{"compound": "Hf₃FeIr₂", "space_group": "Cmmm, orthorhombic", "method": "r2SCAN", "electrons per atom (filled shells, Hf 5d)": 3.0, "band centre from the Fermi level (filled shells, Hf 5d) [eV]": -3.21, "electrons per atom (filled shells, Fe 3d)": 6.9, "band centre from the Fermi level (filled shells, Fe 3d) [eV]": -1.82, "electrons per atom (filled shells, Ir 5d)": 7.9, "band centre from the Fermi level (filled shells, Ir 5d) [eV]": -3.73}
{"compound": "TlNiCo₃O₈", "space_group": "C2/m, monoclinic", "method": "r2SCAN+U", "bulk modulus [GPa]": 104}
{"compound": "Hf₆CrBi₂", "space_group": "P-62m, hexagonal", "method": "r2SCAN", "sizes of spin moments (with spin-orbit coupling, Cr) [μB]": 2.33, "net spin moment (with spin-orbit coupling) [μB per formula unit]": 2.46}
{"compound": "ordered Sc₃GeSe₁.₅S₀.₅", "space_group": "C2/m, monoclinic", "method": "r2SCAN", "volume [Å³/atom]": 20.2}
{"compound": "ScHf₂Ga₉", "space_group": "P4/mmm, tetragonal", "method": "r2SCAN", "mean Bader basin volume (Sc) [Å³]": 11.1, "mean Bader basin volume (Hf) [Å³]": 14.9, "mean Bader basin volume (Ga) [Å³]": 17.8}
{"compound": "Y6Zn2Bi", "space_group": "Immm", "method": "r2SCAN", "formation energy [eV/atom]": -0.37}
{"compound": "Cu₃InTiS₄", "space_group": "P2₁/m, monoclinic", "method": "r2SCAN + spin-orbit coupling", "valence spin splitting [meV]": 0.00, "valence spin splitting coefficient α [eV Å]": 0.00, "conduction spin splitting [meV]": 0.00, "conduction spin splitting coefficient α [eV Å]": 0.00}
{"compound": "Ba₂CaCuGa₂F₁₄", "space_group": "C2/c, monoclinic", "method": "r2SCAN shifted to the HSE06 gap", "refractive index at 589 nm (at 25° from a)": 1.47, "refractive index at 589 nm (along b)": 1.47, "refractive index at 589 nm (at 27° from c)": 1.48}